crystal; system; method; remark; result
two-atom system of uncharged Co and As in free space; lowest-energy electronic solution found, vs. two non-interacting atoms; scalar-relativistic r2SCAN; not checked against measurements; "interaction energy (0.25 Å apart) 9243.3 eV; interaction energy (0.3 Å apart) 6045.9 eV; interaction energy (0.35 Å apart) 4100.7 eV; interaction energy (0.4 Å apart) 2765.3 eV; interaction energy (0.45 Å apart) 1927.2 eV; interaction energy (0.5 Å apart) 1389.6 eV"
two-atom system of uncharged Sr and Y in free space; lowest-energy electronic solution found, vs. two non-interacting atoms; scalar-relativistic ωB97M-V; not checked against measurements; "interaction energy (0.7 Å apart) 740.7 eV; interaction energy (0.8 Å apart) 471.5 eV; interaction energy (0.9 Å apart) 310.4 eV; interaction energy (1 Å apart) 207.9 eV; interaction energy (1.1 Å apart) 141.8 eV; interaction energy (1.2 Å apart) 97.08 eV"
two-atom system of uncharged P and Tl in free space; lowest-energy electronic solution found, vs. two non-interacting atoms; scalar-relativistic ωB97M-V; not checked against measurements; "interaction energy (0.6 Å apart) 993.1 eV; interaction energy (0.7 Å apart) 597.9 eV; interaction energy (0.8 Å apart) 364.4 eV; interaction energy (0.9 Å apart) 223.7 eV"
two-atom system of uncharged He and Bi in free space; lowest-energy electronic solution found, vs. two non-interacting atoms; scalar-relativistic r2SCAN; "not checked against measurements; lacks spin-orbit coupling, which matters here"; "interaction energy (0.6 Å apart) 176.6 eV; interaction energy (0.7 Å apart) 109.8 eV; interaction energy (0.8 Å apart) 70.23 eV; interaction energy (0.9 Å apart) 45.45 eV; interaction energy (1 Å apart) 29.70 eV; interaction energy (1.1 Å apart) 19.65 eV"
an isolated pair of neutral Sr and Hf atoms; lowest electronic state found, relative to the separate atoms; scalar-relativistic r2SCAN; "not checked against measurements; lacks spin-orbit coupling, which matters here"; "interaction energy (1.1 Å apart) 143.7 eV; interaction energy (1.2 Å apart) 94.78 eV; interaction energy (1.3 Å apart) 62.89 eV; interaction energy (1.4 Å apart) 42.04 eV; interaction energy (1.5 Å apart) 28.25 eV; interaction energy (1.6 Å apart) 19.01 eV"
two-atom system of uncharged H and Ni in free space; lowest-energy electronic solution found, vs. two non-interacting atoms; scalar-relativistic r2SCAN; not checked against measurements; "interaction energy (0.05 Å apart) 5570.4 eV; interaction energy (0.07 Å apart) 3514.3 eV; interaction energy (0.1 Å apart) 2074.0 eV; interaction energy (0.125 Å apart) 1459.6 eV; interaction energy (0.15 Å apart) 1078.1 eV; interaction energy (0.2 Å apart) 636.7 eV"
two-atom system of uncharged Ca and As in free space; lowest-energy electronic solution found, vs. two non-interacting atoms; scalar-relativistic r2SCAN; not checked against measurements; "interaction energy (1.8 Å apart) 3.378 eV; interaction energy (2 Å apart) 0.522 eV; interaction energy (2.2 Å apart) -0.697 eV; interaction energy (2.4 Å apart) -1.441 eV"
an isolated pair of neutral Ne and Mg atoms; lowest electronic state found, relative to the separate atoms; scalar-relativistic PBE0; not checked against measurements; "interaction energy (1.4 Å apart) 4.987 eV; interaction energy (1.5 Å apart) 3.344 eV; interaction energy (1.6 Å apart) 2.331 eV; interaction energy (1.8 Å apart) 1.267 eV; interaction energy (2 Å apart) 0.768 eV; interaction energy (2.2 Å apart) 0.487 eV"
an isolated pair of neutral Rb and Au atoms; lowest electronic state found, relative to the separate atoms; scalar-relativistic LDA; not checked against measurements; interaction energy (2.4 Å apart) -2.556 eV
two-atom system of uncharged K and Ba in free space; lowest-energy electronic solution found, vs. two non-interacting atoms; scalar-relativistic MP2; not checked against measurements; "interaction energy (0.4 Å apart) 3329.0 eV; interaction energy (0.45 Å apart) 2431.7 eV; interaction energy (0.5 Å apart) 1817.8 eV; interaction energy (0.6 Å apart) 1037.4 eV; interaction energy (0.7 Å apart) 630.1 eV; interaction energy (0.8 Å apart) 409.5 eV"
an isolated pair of neutral Al atoms; lowest electronic state found, relative to the separate atoms; scalar-relativistic r2SCAN; not checked against measurements; "interaction energy (0.35 Å apart) 1117.2 eV; interaction energy (0.4 Å apart) 816.4 eV; interaction energy (0.45 Å apart) 623.9 eV; interaction energy (0.5 Å apart) 494.4 eV; interaction energy (0.6 Å apart) 291.3 eV; interaction energy (0.7 Å apart) 171.0 eV"
two-atom system of uncharged H and Ag in free space; lowest-energy electronic solution found, vs. two non-interacting atoms; scalar-relativistic LDA; not checked against measurements; "interaction energy (1.2 Å apart) -1.070 eV; interaction energy (1.3 Å apart) -2.093 eV"
two-atom system of uncharged Ne and Ta in free space; lowest-energy electronic solution found, vs. two non-interacting atoms; scalar-relativistic r2SCAN; "not checked against measurements; lacks spin-orbit coupling, which matters here"; "interaction energy (1.4 Å apart) 13.29 eV; interaction energy (1.5 Å apart) 8.526 eV; interaction energy (1.6 Å apart) 5.541 eV; interaction energy (1.8 Å apart) 2.279 eV; interaction energy (2 Å apart) 0.996 eV; interaction energy (2.2 Å apart) 0.494 eV"
two-atom system of uncharged O and Co in free space; lowest-energy electronic solution found, vs. two non-interacting atoms; scalar-relativistic LDA; not checked against measurements; "interaction energy (0.4 Å apart) 860.3 eV; interaction energy (0.45 Å apart) 597.1 eV; interaction energy (0.5 Å apart) 416.1 eV; interaction energy (0.6 Å apart) 209.9 eV; interaction energy (0.7 Å apart) 111.6 eV; interaction energy (0.8 Å apart) 61.44 eV"
two-atom system of uncharged He and Cu in free space; lowest-energy electronic solution found, vs. two non-interacting atoms; scalar-relativistic LDA; not checked against measurements; "interaction energy (2 Å apart) 0.098 eV; interaction energy (2.2 Å apart) 0.053 eV; interaction energy (2.4 Å apart) 0.023 eV; interaction energy (2.6 Å apart) 0.004 eV; interaction energy (2.8 Å apart) -0.006 eV"
two-atom system of uncharged Br and Hg in free space; lowest-energy electronic solution found, vs. two non-interacting atoms; scalar-relativistic LDA; not checked against measurements; "interaction energy (1.4 Å apart) 38.65 eV; interaction energy (1.5 Å apart) 24.58 eV; interaction energy (1.6 Å apart) 15.31 eV; interaction energy (1.8 Å apart) 5.145 eV; interaction energy (2 Å apart) 0.831 eV; interaction energy (2.2 Å apart) -0.848 eV"
two-atom system of uncharged Sc and Lu in free space; lowest-energy electronic solution found, vs. two non-interacting atoms; scalar-relativistic r2SCAN; not checked against measurements; "interaction energy (0.7 Å apart) 599.0 eV; interaction energy (0.8 Å apart) 353.6 eV; interaction energy (0.9 Å apart) 213.1 eV; interaction energy (1 Å apart) 131.8 eV; interaction energy (1.1 Å apart) 83.83 eV; interaction energy (1.2 Å apart) 53.90 eV"
two-atom system of uncharged Mn and As in free space; lowest-energy electronic solution found, vs. two non-interacting atoms; scalar-relativistic LDA; not checked against measurements; "interaction energy (0.25 Å apart) 8680.9 eV; interaction energy (0.3 Å apart) 5652.5 eV; interaction energy (0.35 Å apart) 3895.1 eV; interaction energy (0.4 Å apart) 2643.2 eV; interaction energy (0.45 Å apart) 1829.4 eV; interaction energy (0.5 Å apart) 1305.3 eV"
an isolated pair of neutral Xe and Au atoms; lowest electronic state found, relative to the separate atoms; scalar-relativistic r2SCAN; not checked against measurements; "interaction energy (0.4 Å apart) 9013.1 eV; interaction energy (0.45 Å apart) 6306.9 eV; interaction energy (0.5 Å apart) 4571.5 eV; interaction energy (0.6 Å apart) 2562.6 eV; interaction energy (0.7 Å apart) 1486.0 eV; interaction energy (0.8 Å apart) 898.1 eV"
two-atom system of uncharged H and Fe in free space; lowest-energy electronic solution found, vs. two non-interacting atoms; scalar-relativistic MP2; not checked against measurements; "interaction energy (0.6 Å apart) 32.96 eV; interaction energy (0.7 Å apart) 18.41 eV; interaction energy (0.8 Å apart) 10.24 eV; interaction energy (0.9 Å apart) 5.301 eV; interaction energy (1 Å apart) 2.563 eV"
an isolated pair of neutral P and Se atoms; lowest electronic state found, relative to the separate atoms; scalar-relativistic r2SCAN; not checked against measurements; "interaction energy (0.5 Å apart) 1031.5 eV; interaction energy (0.6 Å apart) 577.0 eV; interaction energy (0.7 Å apart) 335.1 eV; interaction energy (0.8 Å apart) 207.6 eV; interaction energy (0.9 Å apart) 134.9 eV; interaction energy (1 Å apart) 89.47 eV"
an isolated pair of neutral Mn and Pb atoms; lowest electronic state found, relative to the separate atoms; scalar-relativistic Hartree-Fock; "not checked against measurements; lacks spin-orbit coupling, which matters here"; "interaction energy (1 Å apart) 199.5 eV; interaction energy (1.1 Å apart) 134.2 eV; interaction energy (1.2 Å apart) 92.08 eV; interaction energy (1.3 Å apart) 62.56 eV; interaction energy (1.4 Å apart) 42.56 eV; interaction energy (1.5 Å apart) 29.17 eV"
two-atom system of uncharged Cl and Pb in free space; lowest-energy electronic solution found, vs. two non-interacting atoms; scalar-relativistic PBE0; not checked against measurements; "interaction energy (0.3 Å apart) 8131.7 eV; interaction energy (0.35 Å apart) 5493.8 eV; interaction energy (0.4 Å apart) 3823.6 eV; interaction energy (0.45 Å apart) 2724.1 eV; interaction energy (0.5 Å apart) 1989.7 eV; interaction energy (0.6 Å apart) 1136.5 eV"
two-atom system of uncharged As and Sn in free space; lowest-energy electronic solution found, vs. two non-interacting atoms; scalar-relativistic ωB97M-V; not checked against measurements; "interaction energy (0.7 Å apart) 801.0 eV; interaction energy (0.8 Å apart) 490.9 eV; interaction energy (0.9 Å apart) 299.4 eV; interaction energy (1 Å apart) 184.2 eV; interaction energy (1.1 Å apart) 115.5 eV; interaction energy (1.2 Å apart) 73.76 eV"